* gaseous GeMeF3, name: trifluoro(methyl)germane: CCSD(T)//ωB97X-D3(BJ) (remark: not checked against measurements) vertical ionization energy 13.31 eV, adiabatic ionization energy 12.04 eV, adiabatic electron affinity 0.25 eV, anion vertical detachment energy 2.70 eV
* RP-type layered perovskite Ca₄Zr₃O₁₀, stress-free, space group P21/c, the ideal Ruddlesden-Popper cell's axes a ≤ b: PBEsol on r2SCAN+rVV10 geometries (remark: not checked against measurements; the Ruddlesden-Popper cell can't hold tilts that may lower it) mean Born effective charge of O along a -2.68 e, mean Born effective charge of O along b -2.68 e, mean Born effective charge of O along c -2.59 e
* N at the coincidence interface of Ru(0001) with bcc Ta(110), one solute atom per 0.76 nm², matched at 6:5 surface cells, rotated by 19.5°, Ta strained by 0.2% and -1.8%: DFT (r2SCAN) (remark: not checked against measurements; an idealized interface, with no sites tried inside the Ta; the conductor would break within itself first) free-surface segregation energy from an interstitial site in bulk Ru (negative if bound) (solute on the Ru fracture surface) -3.07 eV
* the gas-phase reaction GaCl(NH2)2 → GaCl(NH2) + NH2: a collision-limit estimate on ωB97M(2)//PBE0-D3(BJ) (remark: not checked against measurements) log10 of an upper bound on the high-pressure rate constant in s⁻¹ (200 °C) -22.9, log10 of an upper bound on the high-pressure rate constant in s⁻¹ (300 °C) -15.7, log10 of an upper bound on the high-pressure rate constant in s⁻¹ (400 °C) -10.7